In5GaP2As4 [P3m1], neutral Ga-on-In antisite (site 2 of 5), 36-atom cell, from the pure elements; DFT-r2SCAN; defect formation energy -0.2 eV
Co7Ni5 [Pmm2], neutral Co vacancy (site 5 of 5), 36-atom cell, Co-rich; AM05 (remark: doubtful: it includes the strain energy of another functional's geometry); defect formation energy 2.5 eV
In4AsSb3 [I-42m], neutral Sb-on-As antisite, 32-atom cell, from the pure elements; r²SCAN+SOC (remark: doubtful: it includes the strain energy of another functional's geometry); defect formation energy 0.3 eV
InGa4BP6 [P1], neutral P vacancy (site 6 of 6), 24-atom cell, from the pure elements; MACE-MPA-0 (machine-learned potential); defect formation energy 0.8 eV
tetragonal SnSi<sub>2</sub>Ge<sub>3</sub> [P-4m2], neutral Ge monovacancy (site 4 of 4), 24-atom cell, from the pure elements; r²SCAN+rVV10 (remark: doubtful: it includes the strain energy of another functional's geometry); defect formation energy 1.4 eV
SrNi2Sb2 [P4/nmm], neutral Ni vacancy (4-fold site), 30-atom cell, from the pure elements; r²SCAN+rVV10 (remark: doubtful: it includes the strain energy of another functional's geometry); defect formation energy 0.2 eV
tetragonal BiCu<sub>3</sub>S<sub>4</sub> [I-42m], neutral Bi monovacancy, 32-atom cell, from the pure elements; SevenNet-l3i5 (machine-learned potential); defect formation energy 2.5 eV
triclinic In<sub>6</sub>Zr<sub>5</sub>Mg [P-1], neutral In self-interstitial, 24-atom cell, from the pure elements; r²SCAN+SOC (remark: doubtful: it includes the strain energy of another functional's geometry); defect formation energy 2.2 eV
orthorhombic ordered AlP<sub>0.6</sub>Sb<sub>0.4</sub> [Imm2], neutral Sb self-interstitial, 50-atom cell, from the pure elements; AM05 (remark: doubtful: it includes the strain energy of another functional's geometry); defect formation energy 3.4 eV
rhombohedral Sn<sub>6</sub>AuPd<sub>8</sub> [R-3], neutral Pd self-interstitial, 30-atom cell, from the pure elements; DFT-r2SCAN; defect formation energy -0.7 eV
Co2WSi3 [P-4m2], neutral Co-on-Si antisite (site 2 of 3), 24-atom cell, from the pure elements; WC (remark: doubtful: it includes the strain energy of another functional's geometry); defect formation energy 2.9 eV
trigonal Pt<sub>2</sub>Ta<sub>2</sub>ZrSe<sub>10</sub> [P3m1], neutral Ta monovacancy (site 2 of 2), 45-atom cell, from the pure elements; r²SCAN+D3(BJ); defect formation energy 3.2 eV